Calculated properties

* monocation [Mn(HSO4)(H2O)5]⁺ in water solution, octahedral, sextet, ligand bound by 1 sulfuryl O, protonated at sulfuryl O; ligand, in any protonation state: sulfate: B3LYP-D4/C-PCM with 12 explicit outer waters mean r(Mn–O) to the ligand's sulfuryl O 2.204 Å, average Mn–O distance to the coordinated water molecules 2.218 Å, H-bond count with outer waters (solute as donor) 10, number of HOH···solute hydrogen bonds from the outer waters 5